Q: What does r²SCAN give for AgHgInF6 in P4_2nm?
A: The electron effective mass for density of states calculations is 0.46 m₀, the conduction band effective density of states Nc at 300 K is 7.9e+18 per cm³, the energy difference between the first and second conduction bands is 1.32 eV, the effective mass of holes is 5.0 m₀, the hole density-of-states effective mass is 20 m₀ and the effective density of states at the valence band edge at 300 K is 2.3e+21 per cm³.

Q: What does r2SCAN+rVV10 give for Y4PtAuSe2 in P2/m?
A: The imaginary part of the interband dielectric function at 0.5 eV is 41, the imaginary part of the interband dielectric function at 0.75 eV is 22, the imaginary part of the interband dielectric function at 1 eV is 17, the imaginary part of the interband dielectric function at 1.25 eV is 15, the imaginary part of the interband dielectric function at 1.5 eV is 11 and the imaginary part of the interband dielectric function at 2 eV is 6.3.

Task: estimate the r²SCAN result for Ba2H3Cl in P-3m1.
Answer: energy offset between the first and second valence bands 2.35 eV

Task: estimate the r²SCAN result for MgRh3Ga2 in P6/mmm.
Answer: V/N 16.5 Å3/atom

Q: What does r²SCAN give for Li3Ca2TaSe6 in C2/m?
A: The occupation n_5d per Ta atom is 3.4, the occupation n_4p per Se atom is 5.0 and the normalized first moment of the occupied Se 4p projected density of states about the VBM is -2.01 eV.

Task: estimate the r2SCAN+rVV10 result for Tl2SbBr5 in C2.
Answer: electron effective mass m* 0.39 m₀

Q: What does r²SCAN give for ScPd5Sb in P4/mmm?
A: The V/N is 17.1 Å3/atom.

Q: What does r2SCAN+rVV10 give for Cs2PbBrCl3 in I4mm?
A: The distance between the nearest lead and chlorine atoms is 2.80 Å, the distance between the nearest lead and bromine atoms is 3.02 Å, the distance between the nearest cesium and chlorine atoms is 3.42 Å and the distance between the nearest cesium and bromine atoms is 3.48 Å.

Q: What does r²SCAN give for CeMg2Rh3 in P-3m1?
A: The ⟨V_Bader⟩(Ce) is 17.4 Å^3, the ⟨V_Bader⟩(Mg) is 5.6 Å^3 and the ⟨V_Bader⟩(Rh) is 24.1 Å^3.

Task: estimate the r²SCAN result for La2Ag5Al5 in Pmmm.
Answer: V/N 20.0 Å3/atom

Q: What does r²SCAN give for SrPtO3 in Pnma?
A: The r²SCAN bandgap excluding SOC is 0.69 eV.

Q: What does r²SCAN give for ZrSnS2 in R-3m?
A: The principal component of the electric field gradient at the sulfur site is 4.23 ×10²¹ V/m², the ηQ(S) is 0.00, the S quadrupolar coupling magnitude is 7.09 MHz and the highest-frequency S NQR line is 3.55 MHz.

Q: What does r2SCAN+rVV10 give for CsBe2Cl5 in C2?
A: The principal component of the electric field gradient at the cesium site is -3.57 ×10²¹ V/m², the ηQ(Cs) is 0.84, the Cs quadrupolar coupling magnitude is 0.296 MHz, the highest-frequency Cs NQR line is 0.059 MHz, the principal component of the electric field gradient at the beryllium site is -0.28 ×10²¹ V/m² and the ηQ(Be) is 0.30.

Q: What does r²SCAN give for RhZn2 in Cmcm?
A: The principal component of the electric field gradient at the rhodium site is -3.80 ×10²¹ V/m² and the ηQ(Rh) is 0.71.

Task: estimate the HSE06 result for C14H20Cl2N2Na2O7S2 in C2.
Answer: calculated bandgap energy 4.73 eV

Task: estimate the r²SCAN result for Cs4Np3Si4O17 in C2/m.
Answer: c-axis electron effective mass 2.2 m₀ and electron effective mass perpendicular to the bc plane 43 m₀